Computed values

formula, symmetry, method, remark, highest optical phonon frequency at Γ [1/cm]
BaLaCuS₃, "Pnma, #62", r2SCAN, without LO-TO splitting, 291
orthorhombic MnCoSi, Pnma, r2SCAN, without LO-TO splitting, 440
SbN2F5, Immm, r²SCAN+rVV10, without LO-TO splitting, 2414
YMoO₄, "C2/c, #15", PBEsol+U, without LO-TO splitting, 792
Tl2LaP2S7, C2/m, r²SCAN+rVV10, has imaginary modes; without LO-TO splitting, 621
MgGa2Te4, I-4, r²SCAN+rVV10, without LO-TO splitting, 260
tin(II) phenylphosphonate, "Cc, #9", r²SCAN+rVV10, without LO-TO splitting, 3185
Rb₂Hg₂PdCl₈, "C2/m, #12", r²SCAN+rVV10, without LO-TO splitting, 339
zinc tetraphosphide, "P2₁/c, #14", r2SCAN, has imaginary modes; without LO-TO splitting, 486
Ag2MgSiSe4, I-42m, r²SCAN+rVV10, without LO-TO splitting, 415
Li₆FeCl₈, "I4/mmm, #139", r²SCAN+U, has imaginary modes; without LO-TO splitting, 400
Sr₅CaAl₂O₈F₂, "Fmm2, #42", r2SCAN, without LO-TO splitting, 757
ReO₂Cl₃, "Pnnm, #58", r²SCAN+rVV10, without LO-TO splitting, 1035
BaIr₂In₉, "P6/mmm, #191", r2SCAN, without LO-TO splitting, 255
HfNi₄P₂, "P4₂/mnm, #136", r2SCAN, without LO-TO splitting, 396
A15 Nb₃Te, -, r2SCAN, without LO-TO splitting, 267